{"compound": "HfRh4Cu2Si", "space_group": "P4/mmm", "method": "r²SCAN+SOC", "density of states within about 0.2 eV of the Fermi level [states/eV per atom]": 0.525}
{"compound": "Bi2NiO6", "space_group": "No. 136", "system": "spin-restricted", "method": "WC", "density of states within about 0.4 eV of the Fermi level [states/eV per atom]": 0.456}
{"compound": "phosphorus(III) fluoride", "space_group": "No. 40", "method": "evGW0@PBEsol", "remark": "doubtful: the result may owe much to the strain of another method's geometry", "reflectance at 589 nm [%]": 2.195, "refractive index at 589 nm": 1.348, "refractive index at 193 nm": 1.406, "extinction coefficient at 193 nm": 0.000}
{"compound": "C10H12O8", "space_group": "No. 2", "system": "under an applied pressure of 2 GPa", "method": "HSE06+D3", "calculated smallest direct gap [eV]": 4.547}
{"compound": "C2Cl4N3P", "space_group": "No. 63", "method": "r²SCAN+D3(BJ)", "volume [Å³ per atom]": 19.3}
{"compound": "YbRh3B2", "space_group": "P6/mmm", "method": "MACE-MPA-0 (machine-learned potential)", "energy of formation [eV per atom]": -0.72}
{"compound": "Co2O4PdSi", "space_group": "No. 42", "method": "DFT-r2SCAN", "energy of formation [eV per atom]": -1.48}
{"compound": "Ba6MgO2Pb", "space_group": "No. 225", "system": "(001) plane strained biaxially by +2%, remaining dimensions unchanged", "method": "DFT-r2SCAN", "density of states within about 0.2 eV of the Fermi level [states/eV per atom]": 0.888, "energy relative to the unstrained cell [meV/atom]": 5.972, "mean in-plane stress, positive in tension [GPa]": 1.313}
{"compound": "C4H12Ag2N4O8Pt", "space_group": "No. 14", "system": "under an applied pressure of 2 GPa", "method": "r²SCAN+D3(BJ)", "remark": "doubtful", "hole mass (harmonic mean over directions) [m_e]": 0.890}
{"compound": "Co3Fe", "space_group": "No. 194", "method": "EAM (force field)", "remark": "without LO-TO splitting", "top optical phonon [cm⁻¹]": 310}
{"compound": "O2TeTm2", "space_group": "No. 164", "method": "LDA (VWN)", "density of states within about 0.2 eV of the Fermi level [states/eV per atom]": 5.153, "spin polarisation near the Fermi level [%]": -96.35, "largest spin moment on one atom [μB]": 1.585}
{"compound": "CrSn2", "space_group": "I4/mcm", "method": "BEEF-vdW", "density of states within about 0.4 eV of the Fermi level [states/eV per atom]": 0.771}
{"compound": "nickel monosilicide", "space_group": "No. 59", "system": "[010]–[100] shear strain: +5.4%", "method": "HSEsol", "density of states within about 0.2 eV of the Fermi level [states/eV per atom]": 0.193, "mean Fermi velocity [10⁵ m/s]": 7.922}
{"compound": "F6GeLiRb", "space_group": "No. 149", "method": "DFT-PBEsol", "calculated band gap [eV]": 6.21}
{"compound": "Al4B3N6P", "space_group": "No. 160", "method": "DFT-HSE06", "calculated band gap [eV]": 0.94}
{"compound": "diiron silicide", "space_group": "No. 164", "system": "ε_biax = -0.5% in the (0001) plane", "method": "DFT-PBEsol", "net moment [μB per atom]": 0.67}